Computed values

Calculations on ordered Mg0.5Zn0.5La2O4 (Cmmm) with SevenNet-l3i5 (machine-learned potential) yield a ΔE_f of -2.96 eV atom⁻¹. Calculations on Ga2InN6Sc3 (Cm) with DFT-PBEsol yield a mean atomic volume of 10.8 Å³/atom. Calculations on a neutral S-on-Se antisite in Pb2SSe (R-3m) (28-atom cell, from the pure elements) with DFT-PBEsol (remark: doubtful: it includes the strain energy of another functional's geometry) yield a ΔE_f of 0.09 eV. Calculations on BNaPt3 (P6/mmm) with DFT (LDA) yield a DOS within ~0.4 eV of E_F of 0.292 states/eV per atom. Calculations on a (11-20)-oriented surface of GaLiTe2 (R3m) (4.3 Å thick film) with RPBE yield an electron affinity of 3.32 eV. Calculations on a (100)-oriented surface of CMoV (I-4m2) (4.2 Å thick film) with PET-OMAD-S (machine-learned potential) yield a surface energy σ of 2.36 J m-2. Calculations on fluorine-site chlorine (Cl(F)) (next to 3 Ca, 6 F and 1 Pb) in Ca3F8Pb (Cmmm) (1 out of 16) with DFT-PBE yield a ΔE_sub of 2.95 eV. Calculations on a neutral vacant titanium site (Va(Ti)) in C3Si2Ti (I-4m2) (54-atom simulation cell, with respect to the elemental phases) with PW91 (remark: doubtful: it includes the strain energy of another functional's geometry) yield a ΔE_f of 6.76 eV.